{"compound": "CH2OH on Mo(110) with 5.3 preadsorbed Cl atoms per nm²", "system": "simulation cell of 1.12 nm² in the surface plane", "method": "rev-vdW-DF2", "remark": "the layer rearranges into a higher form than its reference, and a lower one may exist", "nearest-neighbour C_ads–Mo_surf distance [angstrom]": 2.26, "nearest-neighbour O_ads–Mo_surf distance [angstrom]": 2.23, "length of the C–H bond in the adsorbed state [angstrom]": 1.11, "length of the C–O bond in the adsorbed state [angstrom]": 1.50, "length of the O–H bond in the adsorbed state [angstrom]": 0.98}
{"compound": "4H-SiC", "space_group": "P63mc", "system": "Be on Si's site next to Mg on Si's site, on the quasi-cubic site of Si and the quasi-cubic site of Si, net spin 0 μB at charge -2 and 1 μB at charge -3, in a metastable form at charge -3", "method": "HISS", "remark": "the spin is unsure; a lower electronic state was found; the pair isn't bound at some charges; other motions may carry the capture; such barriers missed their lab check, and real ones can be far lower", "Marcus barrier for hole capture in charge state -3 [eV]": 0.24}
{"compound": "Tb-doped antipolar orthorhombic Pbca ZrO2 with 18.8% Tb on the cation sites and 4.69% charge-compensating O vacancies on the O sites", "system": "0 GPa, Zr26Tb6O61 quasirandom supercell, single configuration", "method": "r²SCAN", "remark": "not checked against measurements; the antipolar phase is strongly distorted; a more distorted form of the stress-free antipolar phase is lower", "min(apc, bpc, cpc) [angstrom]": 5.119, "intermediate edge length of the pseudocubic cell [angstrom]": 5.181, "largest pseudocubic lattice parameter [angstrom]": 5.280}
{"compound": "HfO2 (polar orthorhombic, No. 29) doped with Sc and P on 6.25% and 6.25% of the cation sites respectively", "system": "0 GPa, Hf28Sc2P2O64 quasirandom supercell, single configuration", "method": "r2SCAN+rVV10", "CN_eff(Sc)": 6.0, "d_mean(Sc), bond length [angstrom]": 2.121, "CN_eff(Hf)": 6.3, "d_mean(Hf), bond length [angstrom]": 2.113, "CN_eff(P)": 4.4, "d_mean(P), bond length [angstrom]": 1.617}
{"compound": "reaction SeCl(NiPr2)(g) + e⁻ → SeCl⁺(g) + NiPr2(g) + 2e⁻", "method": "B2GP-PLYP-D3(BJ)//ωB97X-D3(BJ)", "remark": "not checked against measurements", "thermochemical threshold Eth(0 K) [eV]": 11.65}
{"compound": "beta-Ga2O3", "space_group": "C2/m", "system": "In on Ga's site, octahedral Ga site, neutral", "method": "HSE06 (partly with r2SCAN force constants) + T-matrix", "remark": "not checked against measurements", "lowest phonon scattering resonance frequency (sharp or broad) from phase-shift analysis [THz]": 3.2}
{"compound": "alpha-Al2O3", "system": "substitutional nitrogen impurity at the oxygen site neighboring a substitutional zinc impurity at the aluminum site, charge -1, spin 1/2, about C1 symmetry, nucleus: Al with 1 N at 1.86 Å and 5 O at 1.86 to 2.01 Å, 1.86 Å from the atom with the most spin", "method": "PBEsol on HSE06 geometries", "²⁷Al nuclear quadrupole coupling constant (NQCC) [MHz]": -9.07, "site spin magnetisation (Voronoi-cell integration) [electrons]": 0.001}
{"compound": "am-Ta2O5 with a surface OH concentration of 4.7 per nm²", "system": "surface O atom (bonded to 2 H and Ta; donating an H bond to O; 2.3 Å below the adsorbate-free surface's top heavy atom) beside the adsorbed product of the step O-H* + O-TaCl4* → (O)2TaCl3* + HCl (earlier: TaCl5 binds at O-H and loses Cl as HCl), surface coverage 0.79 nm⁻²", "method": "r2SCAN+rVV10", "remark": "one small patch, and a learned potential made the glass; the surface is metastable, as it has a lower form; the product may have lower forms", "shortest O–H bond length [angstrom]": 0.97, "longest O–H bond length [angstrom]": 0.98, "bond distance R(O–Ta) [angstrom]": 2.32, "r(H···O) as hydrogen-bond donor [angstrom]": 2.15}